Relaxed structures from a DFT study of these cases:
- C on O's site with added H near the interface of amorphous HfO2 on amorphous InGaZnO4
- C on O's site near the interface of amorphous HfO2 on amorphous InGaZnO4

They can include metastable forms and reference structures, such as a clean host or a free molecule. Learned potentials proposed many of the starting structures, and made any amorphous part.

A periodic cell (CGa20HHf40In20O159Zn20, charge +2, net moment 1 μB), relaxed in r2SCAN:
261
Lattice="11 0 0 0 11 0 0 0 26.3517" pbc="T T T"
O 7.861 1.011 0.035
O 6.061 8.396 0.054
In 1.74 9.321 0.166
O 4.396 5.706 0.439
O 5.171 0.078 0.474
Ga 0.929 4.33 0.722
O 3.432 8.266 0.682
In 9.501 2.171 0.814
O 10.461 5.639 0.904
Zn 5.261 2.011 0.954
O 0.222 8.004 1.082
Zn 7.023 7.533 1.536
O 7.642 9.736 1.508
O 7.212 5.448 1.627
In 4.826 9.556 1.816
In 9.716 9.578 1.794
O 0.771 10.301 1.82
In 1.939 1.024 1.893
Zn 7.277 0.573 2.027
O 0.891 2.868 2.038
O 1.881 5.364 1.999
O 3.712 2.134 2.198
Ga 9.016 5.511 2.195
In 3.642 6.603 2.197
O 8.827 7.453 2.287
O 6.641 2.42 2.351
Ga 0.644 6.753 2.397
O 9.282 3.668 2.53
O 9.261 0.838 2.57
Zn 6.154 4.229 2.714
O 5.395 7.729 2.731
Zn 2.936 3.744 2.894
O 3.215 10.408 2.93
O 1.952 7.801 3.144
O 5.903 10.829 3.373
O 4.532 4.849 3.452
Ga 1.54 9.572 3.528
O 10.492 5.931 3.637
Zn 4.334 0.947 3.664
Zn 8.167 2.531 3.764
In 0.126 3.868 3.781
O 10.37 9.304 3.93
O 1.212 0.581 4.071
In 10.182 0.395 4.477
O 7.749 5.896 4.468
In 9.165 7.565 4.466
O 2.016 3.985 4.631
In 5.87 7.101 4.655
Ga 6.894 10.304 4.802
O 3.729 6.834 4.869
O 9.978 2.619 4.99
O 7.33 8.573 4.96
O 6.857 3.167 5.094
O 8.254 0.501 5.285
O 3.787 1.715 5.363
In 3.712 4.828 5.518
O 1.848 9.349 5.502
Ga 7.346 4.742 5.85
In 2.173 0.504 5.939
Zn 5.489 2.118 6.042
Ga 3.061 8.029 6.032
O 6 0.033 6.273
O 5.742 5.616 6.253
O 9.809 7.472 6.496
O 0.172 0.629 6.7
Ga 10.487 2.445 6.743
O 4.788 8.45 6.676
Zn 0.427 8.43 6.803
Ga 7.705 0.818 7.112
H 1.839 3.492 7.094
O 8.38 4.848 7.407
O 2.001 7.435 7.399
Ga 4.921 10.102 7.444
C 0.881 3.425 7.629
O 3.491 4.711 7.58
O 3.174 10.69 7.641
O 6.424 2.141 7.735
Zn 5.515 6.898 7.691
O 9.07 2.006 7.834
Ga 8.949 6.575 7.833
O 8.564 10.419 8.004
O 0.489 4.536 8.234
Zn 1.95 5.784 8.272
O 7.335 7.279 8.523
O 0.474 9.323 8.636
In 10.371 0.26 8.73
In 7.774 3.389 8.918
O 5.806 10.419 8.978
Ga 2.245 9.974 9.095
Zn 1.873 2.378 9.204
Ga 4.246 4.575 9.308
O 4.568 6.586 9.307
O 10.104 6.668 9.326
In 7.54 9.221 9.304
Zn 5.378 1.403 9.372
O 3.827 2.722 9.559
O 1.444 0.495 9.725
O 6.082 4.542 9.961
Ga 10.834 8.266 10.059
O 3.476 9.016 10.06
O 2.518 5.407 10.215
O 6.975 2.016 10.345
O 9.879 1.046 10.572
Ga 3.145 7.194 10.609
O 9.274 9.094 10.608
O 8.837 3.966 10.688
In 6.29 6.605 10.652
Ga 9.584 5.647 10.803
O 1.325 7.867 11.049
O 6.4 8.742 11.003
O 4.791 0.607 11.119
O 1.428 2.694 11.089
Ga 4.833 9.788 11.161
In 8.079 0.693 11.439
Zn 0.574 0.717 11.59
O 8.174 6.513 11.595
In 3.429 1.986 11.669
Zn 6.781 3.471 11.713
Ga 1.708 4.425 11.732
O 10.974 5.161 11.883
O 4.508 6.819 11.906
O 3.509 3.983 12.256
In 9.767 3.209 12.513
O 0.287 9.977 12.527
In 8.617 8.49 12.579
O 7.833 2.194 12.948
O 4.309 9.467 12.896
Ga 4.448 5.344 12.958
Ga 1.05 8.331 12.954
O 7.741 10.462 13.006
O 6.183 4.637 13.135
O 2.563 1.008 13.281
O 10.737 1.58 13.256
O 2.022 6.7 13.416
O 10.393 7.5 13.362
O 1.167 3.936 13.636
Zn 7.754 5.832 13.806
Zn 5.643 8.491 13.771
O 7.278 7.668 13.871
O 9.374 4.63 13.998
Zn 10.358 10.713 13.989
Hf 0.228 5.741 14.161
Zn 3.231 10.361 14.185
Hf 1.407 2.133 14.507
Hf 7.334 0.946 14.64
O 1.843 8.875 14.711
O 4.274 5.571 14.78
O 5.577 2.247 15.067
Hf 3.023 7.208 15.285
O 8.934 10.865 15.289
Hf 5.643 4.223 15.428
O 0.621 0.314 15.52
O 4.744 8.276 15.489
O 8.368 2.336 15.734
O 7.336 5.153 15.696
O 6.02 10.813 15.74
O 1.647 5.73 15.803
O 2.845 2.631 15.87
O 0.033 2.783 15.935
O 10.193 5.986 15.934
O 3.217 10.787 16.075
Hf 9.188 4.24 16.213
Hf 9.921 1.143 16.541
Hf 4.491 1.228 16.553
Hf 1.281 9.733 16.722
O 7.55 7.8 16.907
Hf 6.001 9.079 16.985
O 2.415 7.869 17.146
O 10.806 8.232 17.108
O 5.366 4.298 17.351
Hf 1.749 3.308 17.531
Hf 0.612 6.401 17.453
O 10.89 4.313 17.68
O 10.343 10.564 17.764
O 5.871 1.499 18.019
O 8.315 4.567 17.984
O 5.17 7.476 18.039
Hf 6.784 6.08 18.137
Hf 9.012 8.657 18.114
O 9.298 1.914 18.306
O 3.457 2.244 18.282
O 7.555 10.071 18.272
O 2.122 10.24 18.398
O 4.911 10.036 18.506
O 2.124 5.114 18.55
O 0.983 1.926 18.692
Hf 3.538 8.495 19.02
Hf 5.224 3.217 19.163
O 8.147 7.134 19.242
Hf 9.823 3.699 19.308
O 10.599 6.143 19.326
Hf 9.846 0.369 19.645
Hf 6.296 0.246 19.681
Hf 2.59 0.802 19.704
O 5.859 5.262 19.716
O 1.675 7.737 19.684
O 10.007 9.06 19.899
O 6.847 2.486 20.17
O 4.577 1.264 20.378
Hf 1.391 5.738 20.368
O 8.67 4.715 20.565
O 3.009 9.9 20.618
O 8.149 0.038 20.678
O 0.601 0.16 20.666
O 0.42 4.016 20.721
O 4.268 7.591 20.68
O 9.745 2.125 20.768
O 4.161 3.823 20.789
Hf 9.271 6.617 20.938
Hf 0.824 9.089 21.031
O 2.296 2.001 21.37
O 6.003 9.937 21.429
Hf 4.682 5.712 21.572
Hf 7.493 3.548 21.737
O 0.168 7.026 21.745
O 7.929 7.812 21.836
Hf 0.415 2.227 21.878
O 2.553 5.907 21.981
Hf 4.13 2.322 22.317
O 6.52 5.222 22.287
Hf 4.199 9.208 22.254
Hf 7.916 9.767 22.307
O 10.092 9.567 22.517
O 2.104 8.663 22.594
O 4.031 0.206 22.832
O 6.159 2.394 22.877
O 8.967 5.652 22.883
O 5.107 7.4 23.11
O 8.702 2.914 23.232
O 4.17 4.277 23.205
Hf 1.547 6.942 23.439
O 0.644 0.807 23.453
O 0.414 3.388 23.529
Hf 7.255 6.739 23.561
O 8.517 0.146 23.928
O 7.308 8.776 24.065
O 3.272 2.107 24.289
Hf 9.72 4.396 24.327
Hf 10.392 10.426 24.323
Hf 7.32 1.959 24.545
O 3.927 9.253 24.529
O 6.117 0.281 24.56
O 0.1 6.011 24.585
O 2.954 6.313 24.703
O 0.607 8.627 24.841
Hf 4.125 0.229 24.853
O 5.896 5.825 24.871
Hf 1.22 2.057 25.009
Hf 4.033 4.336 25.169
O 8.485 6.34 25.29
Hf 4.573 7.4 25.312
O 8.291 3.548 25.622
O 5.606 3.055 25.71
Hf 10.168 7.277 25.835
Hf 7.271 9.996 25.752
O 10.776 0.815 25.895
O 10.788 3.358 25.944
O 9.309 9.263 25.866
O 2.305 3.663 26.018
O 2.382 0.39 26.115
Zn 6.925 4.835 26.173

A periodic cell (CGa20HHf40In20O159Zn20, charge +2, net moment 1 μB), relaxed in r2SCAN:
261
Lattice="11 0 0 0 11 0 0 0 26.3517" pbc="T T T"
O 7.874 1.054 0.043
O 6.058 8.435 0.093
In 1.704 9.355 0.228
O 5.183 0.089 0.479
O 4.387 5.755 0.452
Ga 0.892 4.397 0.683
O 3.414 8.305 0.703
In 9.518 2.201 0.83
Zn 5.256 2.03 0.92
O 10.409 5.683 0.87
O 0.166 8.047 1.118
O 7.674 9.789 1.523
O 7.21 5.515 1.616
Zn 6.992 7.589 1.599
In 4.801 9.595 1.844
In 1.92 1.044 1.904
O 1.838 5.447 1.947
In 9.708 9.592 1.889
O 0.739 10.344 1.897
Zn 7.278 0.623 2.024
O 0.847 2.891 1.995
O 3.691 2.145 2.132
Ga 9.01 5.572 2.173
In 3.631 6.647 2.224
O 6.615 2.466 2.313
Ga 0.627 6.818 2.439
O 8.786 7.5 2.365
O 9.25 3.728 2.525
Zn 6.126 4.274 2.624
O 9.233 0.958 2.665
Zn 2.88 3.775 2.724
O 5.372 7.783 2.794
O 3.201 10.458 2.958
O 1.924 7.873 3.176
O 4.483 4.835 3.329
O 5.923 10.877 3.364
Zn 4.353 1.011 3.629
O 10.452 5.969 3.631
Ga 1.537 9.636 3.644
Zn 8.142 2.577 3.735
In 0.068 3.903 3.749
O 10.32 9.374 4.025
O 1.233 0.574 4.206
O 1.975 3.969 4.473
In 9.106 7.586 4.528
In 10.197 0.515 4.572
O 7.619 5.954 4.586
O 3.678 6.771 4.808
In 5.799 7.164 4.759
Ga 6.906 10.351 4.801
O 7.298 8.615 5.01
O 10.005 2.721 5.083
O 6.851 3.128 5.082
O 3.843 1.825 5.29
In 3.678 4.718 5.349
O 8.273 0.513 5.361
O 1.841 9.315 5.606
Ga 7.195 4.716 5.877
Ga 2.982 7.888 6.044
In 2.236 0.675 6.074
Zn 5.532 2.049 6.06
O 5.516 5.443 6.285
O 5.957 10.999 6.252
H 1.679 2.972 6.389
O 9.857 7.336 6.49
O 4.735 8.301 6.674
Zn 0.452 8.342 6.767
O 0.254 0.994 6.873
Ga 10.464 2.808 6.876
Ga 7.782 0.827 7.167
O 3.055 4.086 7.334
O 1.917 7.087 7.315
C 2.207 3.005 7.354
O 10.931 4.54 7.41
Ga 4.951 9.977 7.4
O 8.162 4.797 7.452
Ga 9.646 5.892 7.582
Zn 5.465 6.743 7.747
O 3.231 10.63 7.651
O 6.457 2.064 7.761
O 9.119 2.084 7.928
Zn 1.607 5.367 8.134
O 8.627 10.43 8.052
O 0.521 9.254 8.566
In 10.429 0.285 8.736
O 7.083 7.167 8.699
O 5.882 10.292 8.906
In 7.687 3.355 8.991
Zn 2.026 2.188 9.111
Ga 2.291 9.886 9.084
O 4.33 6.204 9.193
In 7.59 9.074 9.224
O 10.193 6.491 9.307
Zn 5.423 1.212 9.36
O 3.973 2.606 9.619
O 1.484 0.375 9.758
Ga 4.195 4.425 9.839
O 3.537 8.84 9.945
Ga 10.851 8.161 9.953
O 2.218 5.253 10.063
O 6.109 4.489 10.165
O 6.928 1.926 10.406
Ga 3.033 7.04 10.428
O 9.881 0.977 10.611
In 6.317 6.593 10.615
O 9.31 8.961 10.563
O 8.867 3.888 10.681
Ga 9.57 5.583 10.819
O 4.699 0.4 11.038
O 1.499 2.558 11.013
O 1.329 7.825 10.993
O 6.469 8.726 11.062
Ga 4.817 9.596 11.18
In 8.06 0.591 11.43
Zn 0.586 0.667 11.58
Ga 1.645 4.296 11.649
In 3.475 1.877 11.655
O 8.188 6.43 11.653
O 4.441 6.74 11.729
Zn 6.749 3.4 11.792
O 3.645 4.049 11.866
O 10.948 5.054 11.915
In 9.717 3.128 12.514
In 8.645 8.43 12.554
O 0.343 9.959 12.553
Ga 4.421 5.36 12.917
Ga 1.082 8.3 12.925
O 4.301 9.339 12.929
O 7.826 2.127 12.96
O 7.851 10.417 13.057
O 6.138 4.609 13.18
O 10.821 1.586 13.259
O 10.44 7.443 13.332
O 2.715 1.024 13.355
O 2.053 6.704 13.408
O 1.39 3.929 13.566
Zn 7.773 5.791 13.771
Zn 5.714 8.498 13.839
O 7.326 7.639 13.894
O 9.42 4.568 14.003
Zn 10.404 10.704 14.006
Hf 0.273 5.696 14.128
Zn 3.279 10.311 14.217
Hf 1.48 2.137 14.506
Hf 7.396 0.921 14.681
O 4.236 5.548 14.728
O 1.853 8.863 14.731
O 5.632 2.249 15.096
Hf 3.03 7.209 15.29
O 9.007 10.872 15.333
Hf 5.637 4.228 15.421
O 0.682 0.323 15.531
O 4.764 8.252 15.522
O 8.44 2.332 15.737
O 7.352 5.124 15.657
O 6.053 10.794 15.738
O 1.668 5.71 15.798
O 2.91 2.65 15.879
O 0.117 2.817 15.917
O 10.221 5.982 15.897
O 3.261 10.773 16.095
Hf 9.196 4.255 16.206
Hf 4.513 1.235 16.563
Hf 10.001 1.171 16.561
Hf 1.296 9.726 16.733
O 7.555 7.802 16.926
Hf 6.012 9.085 17.017
O 10.806 8.234 17.11
O 2.415 7.859 17.157
O 5.383 4.338 17.358
Hf 0.611 6.4 17.437
Hf 1.769 3.329 17.521
O 10.89 4.32 17.68
O 10.372 10.575 17.778
O 5.885 1.514 18.026
O 8.318 4.596 17.978
O 5.175 7.491 18.07
Hf 9.023 8.667 18.127
Hf 6.783 6.093 18.164
O 9.316 1.93 18.307
O 3.471 2.263 18.289
O 7.569 10.082 18.287
O 2.143 10.242 18.404
O 4.924 10.053 18.529
O 0.999 1.922 18.649
O 2.124 5.134 18.551
Hf 3.54 8.511 19.037
Hf 5.228 3.238 19.169
Hf 9.82 3.723 19.31
O 10.602 6.167 19.321
O 8.146 7.157 19.262
Hf 6.3 0.266 19.697
Hf 9.846 0.385 19.65
Hf 2.596 0.817 19.704
O 5.864 5.278 19.74
O 1.683 7.763 19.705
O 10.01 9.074 19.913
O 6.854 2.511 20.171
O 4.583 1.284 20.386
Hf 1.39 5.763 20.367
O 8.672 4.743 20.566
O 3.012 9.924 20.631
O 8.152 0.062 20.691
O 0.604 0.182 20.665
O 0.424 4.033 20.711
O 4.267 7.612 20.696
O 9.754 2.144 20.766
O 4.165 3.84 20.797
Hf 9.275 6.647 20.947
Hf 0.829 9.113 21.044
O 2.297 2.021 21.366
O 6.005 9.963 21.441
Hf 4.674 5.732 21.588
Hf 7.487 3.582 21.739
O 0.17 7.051 21.75
Hf 0.417 2.251 21.882
O 7.937 7.848 21.85
O 2.547 5.926 21.987
Hf 4.128 2.343 22.327
O 6.514 5.249 22.302
Hf 4.205 9.231 22.267
Hf 7.917 9.802 22.326
O 10.095 9.593 22.537
O 2.105 8.69 22.61
O 4.032 0.232 22.844
O 6.158 2.422 22.875
O 8.962 5.682 22.879
O 5.104 7.42 23.113
O 8.704 2.942 23.225
O 4.163 4.299 23.216
Hf 1.551 6.966 23.447
O 0.639 0.841 23.465
O 0.419 3.422 23.525
Hf 7.242 6.779 23.559
O 8.516 0.178 23.937
O 7.271 8.817 24.073
O 3.262 2.124 24.303
Hf 9.719 4.428 24.314
Hf 10.389 10.455 24.343
Hf 7.318 1.999 24.549
O 3.945 9.278 24.53
O 6.114 0.326 24.577
O 0.096 6.046 24.587
O 2.961 6.348 24.709
Hf 4.12 0.248 24.866
O 5.885 5.863 24.88
O 0.614 8.663 24.871
Hf 1.221 2.088 25.014
Hf 4.034 4.381 25.179
O 8.471 6.397 25.275
Hf 4.574 7.438 25.337
O 8.287 3.594 25.609
O 5.606 3.094 25.697
Hf 10.154 7.325 25.826
Hf 7.269 10.031 25.767
O 10.784 0.844 25.917
O 10.774 3.39 25.927
O 9.295 9.291 25.855
O 2.295 3.714 26.02
O 2.376 0.399 26.133
Zn 6.951 4.896 26.158

A periodic cell (CGa20HHf40In20O159Zn20, charge +1), relaxed in r2SCAN:
261
Lattice="11 0 0 0 11 0 0 0 26.3517" pbc="T T T"
O 7.899 1.162 0.089
O 6.092 8.5 0.117
In 1.731 9.37 0.259
O 4.41 5.804 0.447
O 5.197 0.15 0.474
Ga 0.878 4.435 0.676
O 3.48 8.374 0.675
Zn 5.255 2.083 0.848
In 9.621 2.217 0.876
O 10.394 5.695 0.877
O 0.188 8.049 1.138
O 7.781 9.842 1.483
O 7.242 5.601 1.61
Zn 7.033 7.693 1.634
In 1.931 1.095 1.888
In 9.775 9.592 1.948
In 4.818 9.682 1.868
O 0.796 10.346 1.933
Zn 7.35 0.67 2.013
O 3.647 2.273 2.042
O 0.738 2.909 1.959
O 1.855 5.455 1.969
Ga 9.027 5.663 2.243
In 3.688 6.714 2.209
O 8.82 7.568 2.413
O 6.414 2.457 2.453
Ga 0.707 6.876 2.489
O 9.206 3.808 2.572
Zn 6.16 4.351 2.568
Zn 2.959 3.916 2.697
O 9.217 1.084 2.774
O 5.4 7.868 2.817
O 3.291 10.635 2.971
O 2.059 7.963 3.06
O 4.537 4.942 3.306
O 6.036 10.909 3.305
Zn 4.731 1.363 3.464
Zn 8.164 2.584 3.733
In 0.028 3.933 3.747
O 10.53 6.026 3.66
Ga 1.746 9.74 3.678
O 1.216 0.716 4.082
O 10.221 9.466 4.067
O 1.989 3.894 4.497
O 7.717 6.039 4.516
In 9.107 7.696 4.6
In 10.218 0.51 4.719
O 3.652 6.717 4.848
In 5.794 7.228 4.774
Ga 6.819 10.409 4.886
O 4.185 2.482 5.033
O 7.054 3.218 5.127
O 7.272 8.685 5.093
O 10.199 2.707 5.22
In 2.216 1.968 5.406
In 3.862 4.697 5.428
O 8.225 0.522 5.483
O 1.793 9.21 5.483
Ga 7.36 4.839 5.858
O 5.512 0.109 5.964
Zn 5.738 2.084 6.042
Ga 2.967 7.902 6.036
O 5.693 5.574 6.258
O 9.89 7.464 6.541
O 4.74 8.369 6.58
Zn 0.482 8.533 6.797
O 0.162 0.495 6.978
Ga 10.68 2.994 7.023
C 1.113 1.576 7.219
Ga 8.06 0.972 7.276
Ga 4.795 10.086 7.303
O 3.309 4.304 7.443
O 0.086 4.742 7.383
O 8.315 4.841 7.438
O 1.956 7.271 7.428
H 2.081 1.084 7.518
Ga 9.736 6.011 7.623
O 6.584 2.027 7.745
Zn 5.484 6.912 7.703
O 3.123 10.591 7.731
O 9.302 2.203 8.016
Zn 1.804 5.447 7.985
O 8.642 10.513 8.209
O 7.127 7.181 8.673
O 0.48 9.218 8.684
O 5.868 10.327 8.747
In 10.453 0.18 8.998
In 7.706 3.416 8.964
Ga 2.277 9.815 9.12
Zn 1.861 2.112 9.156
Ga 4.139 4.4 9.188
O 4.399 6.337 9.168
In 7.527 9.099 9.218
Zn 5.407 1.197 9.318
O 10.147 6.498 9.386
O 3.821 2.525 9.483
O 5.995 4.417 9.93
O 1.491 0.244 9.987
O 2.336 5.221 10.049
Ga 10.832 8.127 10.043
O 3.514 8.806 10.037
O 6.939 1.915 10.35
In 6.241 6.532 10.523
Ga 3.062 6.992 10.458
O 9.276 8.985 10.581
O 8.753 3.907 10.741
O 9.867 1.042 10.793
Ga 9.524 5.576 10.872
O 1.395 2.574 10.992
O 6.417 8.729 11.035
O 4.794 0.432 11.082
O 1.32 7.757 11.057
Ga 4.777 9.616 11.174
In 7.979 0.558 11.449
In 3.417 1.842 11.565
Ga 1.676 4.288 11.625
O 8.094 6.421 11.628
Zn 6.727 3.364 11.712
Zn 0.619 0.574 11.758
O 4.457 6.67 11.779
O 10.943 5.001 11.881
O 3.512 3.872 12.109
In 9.732 3.029 12.455
In 8.604 8.404 12.55
O 0.197 9.844 12.613
Ga 4.421 5.224 12.879
Ga 1.02 8.221 12.948
O 4.253 9.315 12.905
O 7.787 2.086 12.965
O 6.152 4.533 13.131
O 7.89 10.394 13.102
O 2.541 0.902 13.212
O 10.37 7.332 13.284
O 10.745 1.513 13.372
O 1.995 6.62 13.435
O 1.26 3.85 13.581
Zn 7.759 5.74 13.704
Zn 5.635 8.331 13.671
O 7.287 7.593 13.899
O 9.382 4.497 13.971
Hf 0.224 5.604 14.105
Zn 10.299 10.626 14.058
Zn 3.208 10.268 14.172
Hf 1.465 2.079 14.489
Hf 7.409 0.915 14.697
O 4.243 5.5 14.703
O 1.819 8.798 14.727
O 5.652 2.227 15.107
Hf 2.971 7.104 15.266
Hf 5.643 4.211 15.407
O 4.71 8.169 15.412
O 8.976 10.832 15.436
O 0.69 0.268 15.54
O 7.341 5.139 15.641
O 8.462 2.317 15.743
O 2.926 2.593 15.836
O 1.656 5.603 15.828
O 6.061 10.789 15.76
O 0.158 2.77 15.947
O 10.203 5.967 15.871
O 3.316 10.715 16.051
Hf 9.168 4.241 16.193
Hf 10.034 1.145 16.585
Hf 4.519 1.223 16.55
Hf 1.308 9.699 16.74
Hf 5.851 9.016 16.84
O 7.521 8.004 16.951
O 2.39 7.823 17.137
O 10.787 8.233 17.122
O 5.38 4.311 17.344
Hf 0.585 6.383 17.423
Hf 1.776 3.35 17.469
O 10.88 4.328 17.646
O 10.491 10.587 17.839
O 5.87 1.487 18.035
O 8.305 4.623 17.964
O 5.099 7.415 17.98
Hf 9.046 8.748 18.149
Hf 6.761 6.108 18.173
O 9.35 1.98 18.297
O 3.478 2.272 18.259
O 2.251 10.258 18.361
O 2.112 5.14 18.547
O 5.083 9.958 18.528
O 7.95 10.39 18.558
O 1.039 1.982 18.657
Hf 3.548 8.506 19.027
Hf 5.216 3.225 19.149
O 8.131 7.187 19.219
Hf 9.84 3.791 19.309
O 10.608 6.137 19.315
Hf 9.688 0.43 19.642
Hf 6.325 0.278 19.744
Hf 2.572 0.85 19.683
O 5.864 5.29 19.725
O 1.686 7.786 19.701
O 9.993 8.932 19.985
O 6.855 2.521 20.147
O 4.573 1.3 20.371
Hf 1.403 5.776 20.367
O 0.527 0.184 20.619
O 8.667 4.805 20.553
O 3.011 9.946 20.619
O 9.715 2.213 20.748
O 0.44 4.047 20.723
O 4.279 7.619 20.671
O 4.165 3.852 20.788
O 8.124 0.203 20.914
Hf 9.29 6.731 20.916
Hf 0.821 9.137 21.038
O 2.287 2.01 21.377
O 6.003 9.957 21.438
Hf 4.69 5.742 21.588
Hf 7.528 3.576 21.707
O 0.193 7.053 21.752
O 7.926 7.882 21.847
Hf 0.398 2.25 21.859
O 2.569 5.95 21.983
Hf 4.21 9.254 22.249
Hf 4.134 2.363 22.318
O 6.536 5.243 22.289
Hf 7.917 9.827 22.39
O 2.103 8.721 22.605
O 10.086 9.59 22.578
O 4.059 0.262 22.834
O 6.172 2.454 22.861
O 8.988 5.723 22.863
O 5.116 7.43 23.078
O 8.73 2.943 23.211
O 4.173 4.325 23.214
Hf 1.573 6.992 23.444
O 0.637 0.859 23.463
O 0.44 3.432 23.499
Hf 7.258 6.79 23.526
O 8.536 0.174 24.025
O 7.236 8.825 24.099
O 3.268 2.142 24.297
Hf 9.741 4.453 24.28
Hf 10.426 10.454 24.366
O 3.987 9.308 24.492
O 6.143 0.376 24.588
Hf 7.324 2.067 24.557
O 0.128 6.059 24.591
O 3.001 6.403 24.705
Hf 4.143 0.273 24.858
O 5.901 5.907 24.87
O 0.66 8.672 24.893
Hf 1.24 2.118 24.994
Hf 4.049 4.442 25.177
O 8.489 6.446 25.255
Hf 4.622 7.499 25.327
O 8.287 3.678 25.559
O 5.622 3.142 25.659
Hf 10.183 7.334 25.835
O 9.33 9.282 25.827
Hf 7.327 10.075 25.766
O 10.83 0.856 25.946
O 10.777 3.414 25.894
O 2.292 3.772 26.002
O 2.402 0.412 26.124
Zn 7.044 5.034 26.138
